Simulation summary

amorphous In-Ga-Zn-O (In:Ga:Zn = 2:3:1), O atom (neighbours Ga at 2.05 Å (which has 5 O), In at 2.14 Å (5 O), In at 2.16 Å (6 O), In at 2.25 Å (4 O); 5.12 Å from the defect) at an O vacancy with one H 6.0 Å away (charge 0; as H on metal; the missing O was bonded to 1 In and 2 Ga; the metals nearest to the vacant site are In at 2.0 Å, Zn at 2.2 Å, Ga at 2.5 Å, Ga at 3.0 Å and In at 3.1 Å) / r²SCAN (remark: not checked against measurements; a learned potential made the glass; this form is never the stable one in HSE06) / ¹⁷O isotropic hyperfine coupling constant -68.3 MHz / smallest-magnitude principal component of the oxygen-17 hyperfine interaction -56.3 MHz / intermediate-magnitude principal value of the ¹⁷O hyperfine tensor -56.5 MHz / ¹⁷O hyperfine tensor eigenvalue of greatest magnitude -92.2 MHz
Al(CH3)2F adsorbed on the (10-11) facet of Ni2Al3 with Al as the terminating layer / detailed balance with unit sticking on RPBE//rev-vdW-DF2 (remark: the same calculation in rev-vdW-DF2 missed its lab check on binding energies) / log10 of the desorption rate constant in s⁻¹ at 200 °C 5.9 / log10 of the desorption rate constant in s⁻¹ at 300 °C 7.8 / log10 of the desorption rate constant in s⁻¹ at 400 °C 9.1
GeSe (amorphous), reaction Ge-Se + CH3OH → Ge-OCH3 + H-Se of one molecule with one Ge-Se bond, one typical site, bond length 2.4 Å, attacked Ge bound to 2 Se and 2 Ge, leaving Se bound to 2 Ge with a bond angle of 96° / transition-state theory on r2SCAN+rVV10 (remark: not checked against measurements; a learned potential made the glass; no tunnelling or back reaction) / decadic logarithm of the kinetic prefactor in s⁻¹ with the zero-point vibrational term at 900 °C 13.2
gaseous SeF, name: selenium monofluoride / binary-encounter-Bethe (BEB) theory on G0W0 levels//ωB97X-D3(BJ) (remark: not checked against measurements) / energy of the electron-impact ionisation cross-section maximum 76 eV
decomposition of surface-bound CoH(PF3)4 to surface-bound Co(PF3)4 and hydrogen adatom on Co(0001) / harmonic transition-state theory on optB88-vdW//rev-vdW-DF2 (remark: the same calculation in rev-vdW-DF2 missed its lab check on barriers; it probably has a faster way to split) / log10 of the forward rate constant in s⁻¹ at 200 °C 10.7 / log10 of the forward rate constant in s⁻¹ at 300 °C 11.1 / log10 of the forward rate constant in s⁻¹ at 400 °C 11.4 / lg(k_rev/s⁻¹) at 300 °C, site-normalised, unit coverages 7.0 / log₁₀ of the surface reaction probability per collision from the gas phase at 300 °C -0.3
hydroxylated h-La2O3(0001) with 10.0 OH nm⁻², surface O atom (bonded to 4 La; 3.1 Å below the adsorbate-free surface's top heavy atom) beside intact adsorbed HCOOH, coverage 0.83 × 10¹⁴ cm⁻² / r2SCAN ΔSCF on r2SCAN+rVV10 geometries (remark: its lab check passed, but had no case like this; one of several forms of this termination; the surface is metastable, as it has a lower form; the substrate's O line converged slowly; at best metastable, as a reacted form is lower; a bond of the surface opens) / initial-state component of the O 1s binding energy shift with respect to the substrate line -0.14 eV
rock-salt MgO with 2 Cd for Mg in 16 formula units, one quasi-random cell, stress-free, space group Fmmm, pseudocubic axes a ≤ b ≤ c / GGA-PBEsol (remark: the same calculation in PBEsol on the r2SCAN+rVV10 structure missed its lab check) / ε∞,aa 3.51 / b-axis optical permittivity 3.51 / clamped-ion dielectric constant in the c direction 3.51
beta-Si3N4 (P63/m), Mg on Si's site next to Si on N's site, charge -2, spin 1/2, on the N site with 3 Si at a mean 1.74 Å, about Cs symmetry / HSE / summed spin population Σρ(Mg) 0.11 electrons / summed spin population Σρ(N) 0.28 electrons / summed spin population Σρ(Si) 0.61 electrons
an antiparallel bilayer of MgBr2 on HfSe2 in AbC BaC stacking, sites lettered from the bottom, anions in capitals, strained to a common lattice / rev-vdW-DF2 (remark: not checked against measurements) / valence band maximum with respect to the top-surface vacuum level -5.672 eV / E_CBM − E_vac (top side) -5.064 eV
hydroxylated monoclinic HfO2(-111) surface (2.3 terminal OH/nm², 2.3 bridging OH/nm²), C atom (bonded to 3 H and F) of intact adsorbed CH3F, coverage 0.76 × 10¹⁴ cm⁻² / r2SCAN on r2SCAN+rVV10 geometries / C Bader charge (ground state) 0.42 e
α-AlF3(01-12) (CN = 5 site), ligand transfer F* + SiCl4 → Cl* + SiFCl3, which hands Cl to a top Al atom (originally bonded to 5 F; already with 1 Cl in place of as many F), lateral cell area of 1.92 nm² / rev-vdW-DF2//r2SCAN+rVV10 (remark: not checked against measurements; other bonds change too; the ligand ends on another atom) / reaction energy from the separated reactants to the separated products -0.14 eV / energy change on desorption of the gaseous product -0.12 eV
ordered GeSe0.75S0.25 (P-1), Sn-on-Se substitution (SnSe), chemically ordered alloy, 2i site, 3 Ge neighbors, mean bond length 2.57 Å / DD-RSH-CAM (remark: a further charge may be stable; a charge may not be stable) / most positive thermodynamically stable charge state 4 e
α-cristobalite SiO2(101) with 4.9 single silanols per nm², Sb atom (in C6H18Cl2GeSbSi2; bonded to Ge and 2 Si) of the adsorbed product of the step O-GeCl3* + Sb(SiMe3)3 → O-GeCl2(Sb(SiMe3)2)* + SiMe3Cl (earlier: GeCl4 binds at O-H and loses Cl as HCl), coverage 0.61 per nm² / HSE06 ΔSCF on r2SCAN+rVV10 geometries (remark: its lab check passed, but had no case like this; its calibration, in a metal, may not carry over; the product may have lower forms; less sure, as electrons probably drifted into a level that the hole pulls down) / Sb 3d5/2 BE (vs. E_vac of the adsorbate-free surface, one-point calibration to experiment) 533.94 eV
non-crystalline In-Ga oxide of metal composition In:Ga = 1:5, O atom (bonded to 1 In and 2 Ga; 3.08 Å from the defect) at an O vacancy (charge +2; the missing O was bonded to 1 In and 2 Ga; nearest metals Ga at 2.1 Å, In at 2.3 Å, Ga at 3.1 Å, Ga at 3.5 Å and In at 3.6 Å) / r²SCAN (remark: not checked against measurements; a learned potential made the glass; without the cell's charged background, about 0.2 eV higher per unit of positive charge; with the core hole its sign may differ) / initial-state O 1s binding energy relative to the average for oxygen in the defect-free film -0.53 eV / initial-state ΔBE(O 1s) vs. the same atom without the defect -0.08 eV
homogeneous gas-phase protolytic reaction between Ta(CH3)2(NH2)Cl2 and NH3 producing Ta(CH3)(NH2)2Cl2 and CH4 / PW6B95-D3(BJ)//ωB97X-D3(BJ) (remark: the same calculation in ωB97M-V missed its lab check on activation energies) / singlet TS enthalpy relative to isolated reactants (T = 298 K) 53.4 kJ/mol
Zn-W co-doped wurtzite GaN with 37.5% Zn and 12.5% W on the cation sites, fully relaxed, single Ga24Zn18W6N48 SQS / r2SCAN+rVV10 / effective coordination number of nitrogen 3.7 / average bond length of N 1.951 Å
sapphire (alumina), C–Cu complex (C_O–Cu_i), charge 0, spin 1/2, about C1 symmetry, nucleus: Cu with 1 C at 1.91 Å, 5 O at 2.04 to 2.10 Å and 2 Al at 2.21 to 2.23 Å, part of the defect and with the most spin / r2SCAN on HSE06 geometries / ∫(ρ↑ − ρ↓) dV over the atom's Voronoi cell 0.389 electrons
B diffusion toward the bulk at the Ru(10-11) surface, 1.5 B atoms per nm², from the lowest-energy adsorption site to the lowest-energy subsurface site at depth ≤ 2.15 Å / RPBE on rescaled rev-vdW-DF2 geometries (remark: not checked against measurements) / overall energy barrier without zero-point correction 1.78 eV
ZnEt2 adsorbed on 4H-SiC(000-1), with one H on each top C atom, coverage 1.02 per nm², intact / RPBE-D3//r2SCAN+rVV10 (remark: not checked against measurements) / energy of adsorption, negative when adsorption is favorable -0.60 eV
Al/Cu-terminated θ-CuAl2(101) slab with adsorbed CH3CH(CH2)CH3, simulation cell of 1.41 nm² in the surface plane / r2SCAN+rVV10//rev-vdW-DF2 (remark: not checked against measurements; the surface itself rearranges) / mean formation energy per adsorbate at 5.0 per nm², against CH4(g) and H2(g) 2.46 eV / mean formation energy per adsorbate at 5.7 per nm², against CH4(g) and H2(g) 2.83 eV
amorphous In-Ga-Zn-O (In:Ga:Zn = 3:2:1), O atom (bonded to 1 In and 2 Zn at 1.89 to 2.06 Å), sample 3, generated by quenching, no defect introduced / HSE06 on r2SCAN geometries (remark: such values missed their lab check; a learned potential made the glass) / ¹⁷O quadrupole coupling constant (C_Q) 6.48 MHz
interstitial O near the interface of SiO2 on the polar faces of GaN, 5.1 Å into the GaN from interface 2, the N face, (000-1), of GaN against SiO2, bonded to 4 Ga at charge +2, bonded to 3 Ga at charge -2 / HSE (remark: one site in one model; a metastable level; includes a wider rearrangement of the stack; the defect moves or rebonds away from this site; this method missed its lab check) / trap energy ET − EV for the +2/0 transition, with respect to the GaN valence band 1.57 eV
amorphous Nb2O5, one Kr atom / rev-vdW-DF2 on r2SCAN+rVV10 geometries (remark: not checked against measurements; a learned potential made the glass) / ΔE_sol (free gas → lowest-energy site, negative if exothermic, median over 5 cells) 0.40 eV
isolated Pt atom adsorbed at the B-type ledge of Hf(0001) (triangular microfacet geometry) / GGA-PBEsol (remark: the same calculation in r2SCAN+rVV10 missed its lab check on metal adatoms) / energy change on adsorbing a free atom at the step's foot (negative if bound) -8.428 eV